First-principles data

pristine β-Ga2O3(010), surface Ga atom (bonded to 5 O; 1.7 Å below the adsorbate-free surface's top heavy atom) beside reacted B2H6 (split into B2H5 (on O) and H (on Ga)), at a coverage of 0.73/nm² / PBEsol ΔSCF on r2SCAN+rVV10 geometries (remark: its lab check passed, but had no case like this; the surface is metastable, as it has a lower form; other products may be lower) / ΔEB(Ga 2p3/2) relative to the substrate line: 0.07 eV
adsorbate-free Ta (110) facet, Ga atom (in C2H5Ga; bonded to C, and to 3 Ta of the surface) of reacted GaEt3 (split into C2H5Ga (on Ta), C2H5 (on Ta), C2H4 (on Ta) and H (on Ta)), at a coverage of 0.81/nm² / PBEsol ΔSCF on r2SCAN+rVV10 geometries (remark: not checked against measurements; other products may be lower) / ΔBE Ga 2p3/2 + φ (ref. Ga bonded to 3 C in gaseous GaEt3, φ of the adsorbate-free surface): -1.85 eV
bare In0.5Ga0.5As(110), surface Ga atom (bonded to 2 As, and to 2 F of the adsorbate; 0.2 Å below the adsorbate-free surface's top heavy atom) beside reacted ClF3 (split into Cl (on As and In), F (on Ga), F (on In) and F (on Ga and In)), coverage 0.69 per nm² / PBEsol ΔSCF on r2SCAN+rVV10 geometries (remark: its lab check passed, but had no case like this; the alloy is an ordered stand-in; other products may be lower) / ΔEB(Ga 2p3/2) relative to the substrate line: 0.00 eV